First-principles data

Task: estimate the DFT-r2SCAN result for Y<sub>2</sub>O<sub>2</sub>(C<sub>2</sub>O<sub>4</sub>) (space group C2/m).
Answer: energy of formation -2.56 eV per atom